First-principles data

InMg₂CuSe₄ (Cm) / r2SCAN+rVV10 / κ_lat along the a axis at 300 K from the phonon Boltzmann equation in r2SCAN 3.96 W m⁻¹ K⁻¹ / lattice thermal conductivity along the b axis at 300 K (BTE, r2SCAN) 4.51 W m⁻¹ K⁻¹ / c-axis κ_lat at 300 K from first-principles Boltzmann transport (r²SCAN) 3.47 W m⁻¹ K⁻¹ / κ-weighted median phonon MFP (r2SCAN, BTE, 300 K) 60.8 nm / κL (avg., isotopically pure, 300 K, r2SCAN-BTE) 4.03 W m⁻¹ K⁻¹ / four-phonon scattering fraction for heat-carrying modes at 300 K from the Boltzmann transport equation with r2SCAN 17.2 %
langasite-type Ba₃Zn₃TeO₁₄P₂, temperature: 300 / HSE06 / highest principal lattice thermal conductivity at 300 K from the Peierls–Boltzmann equation with the HSE06 hybrid functional 2.16 W m⁻¹ K⁻¹ / average isotopically pure lattice thermal conductivity at 300 K (BTE, HSE06) 1.56 W m⁻¹ K⁻¹ / four-phonon scattering fraction for heat-carrying phonons at 300 K (BTE, HSE06) 14.6 % / phonon mean-free-path at a normalised accumulated thermal conductivity of 0.5 at 300 K (Peierls–Boltzmann equation, HSE06) 26.3 nm / phonon thermal conductivity along a at 300 K from the BTE with HSE06 force constants 1.24 W m⁻¹ K⁻¹ / κL along b at 300 K (BTE, HSE06) 1.24 W m⁻¹ K⁻¹
double perovskite NbInSr₂O₆ (P2₁/c) / HSE06 / calculated direct gap Eg^dir 5.44 eV / calculated band gap including spin-orbit coupling 5.27 eV
Y4ZnS3 (R-3m), spin-orbit: if heavy / anisotropic Eliashberg theory in r2SCAN / superconducting transition temperature from anisotropic Eliashberg theory in r2SCAN, including any correction for spin-orbit coupling 1.9 K
Ga₂SrSb₂O₇ (R32), (0001) facet / r2SCAN / ionisation energy 5.98 eV
Co₇Nb₆ mu phase, (011̄2) facet / r2SCAN+rVV10 / electron work function 4.30 eV
Ti5C4N (R-3m) / r2SCAN+rVV10 / volume per atom 9.9 Å3/atom
Heusler MnNi₂Sb (Fm3̄m) / PBEsol (remark: the magnetic order is undecided) / site magnetic moment (max.) 3.43 Bohr magnetons / saturation magnetization 0.85 T / Fermi-level spin polarization magnitude 8 % / E(lowest non-FM order) − E(FM) 3 meV per magnetic atom; vs measured: saturation moment per atom 0.825 μB